Bi1 Li2 Lu1 S4 (space group C2/m, No. 12) by DFT-PBEsol -> bulk modulus B_0 51 GPa
Al4 Rh3 Ru1 (space group Im-3m, No. 229) by PET-MAD-S 1.6 (machine-learned potential) -> bulk modulus B_0 185 GPa
O1 S5 Y4 (space group P2₁2₁2, No. 18) by MACE-MPA-0 (machine-learned potential) -> bulk modulus B_0 71 GPa
Co6 Si6 Zr1 (space group P6/mmm, No. 191) by PET-OMat-S (machine-learned potential) -> bulk modulus B_0 202 GPa
Mo1 N2 Nb1 (space group Pmm2, No. 25) by PET-OMAD-S (machine-learned potential) -> bulk modulus B_0 314 GPa
gamma′-AlCo₃ by PET-OMat-S (machine-learned potential) -> bulk modulus B_0 171 GPa
cubic BSb by AM05 -> bulk modulus B_0 105 GPa
ordered GaP₀.₄As₀.₆ (space group Imm2, No. 44) by MACE-MPA-0 (machine-learned potential) -> bulk modulus B_0 75 GPa
ordered AlP₀.₂₅As₀.₇₅ (space group Pm, No. 6) by MACE-MPA-0 (machine-learned potential) -> bulk modulus B_0 86 GPa
Ba1 O6 Sr1 Te1 Zn1 (space group F-43m, No. 216) by PBEsol+U -> bulk modulus B_0 135 GPa
Al2 Ga1 N6 Sc3 (space group C2/m, No. 12) by DFT-PBE -> bulk modulus B_0 213 GPa
zinc-blende GaP (space group F-43m) by PBE+D3 -> bulk modulus B_0 77 GPa; vs experiment: bulk modulus 87.4 GPa (zincblende, EXAFS)